tetragonal KLiCdS₂ (space group I4̄m2) / r²SCAN / mean atomic volume: 23 A^3/atom
trigonal Mg₂(CO₃)I₂ (space group P321) / HSE / calculated band gap: 4.4 eV
triclinic S₃O₈ (space group P1) / HSE / calculated band gap: 6.4 eV
Na3N (space group Pm-3m) / r2SCAN+rVV10 / ΔE_f: 0.2 eV atom⁻¹
monoclinic GeP₂Br₂ (space group P2₁) / r2SCAN+rVV10 / density: 3.63 g/cc / energy relative to competing phases: 38 meV per atom / E_coh per atom: 3.14 eV atom⁻¹
LuRuB2 (space group Pnma) / r²SCAN / rms Fermi velocity: 1.82 10⁵ m/s
tetragonal Zr₄RhAs (space group I422) / r2SCAN+rVV10 / density: 7.69 g/cc / E_coh per atom: 6.27 eV atom⁻¹ / Fermi-level density of states: 0.723 per eV per atom
monoclinic RbPd₂As₂ (space group C2/m) / r2SCAN+rVV10 / mean atomic volume: 24 A^3/atom
Na2LiF3 (space group C2/m) / r²SCAN / magnetic moment per atom: 0.0 Bohr magnetons per atom
RaTeI (space group P4bm) / HSE / calculated direct gap E_g^dir: 1.49 eV
orthorhombic K₂NaPtGe₄ (space group Pmmn) / r2SCAN+rVV10, from the Fermi surface / mean plasma frequency: 3.07 eV
tetragonal lead monoxide / r2SCAN+rVV10 / magnetic moment per atom: 0.0 Bohr magnetons per atom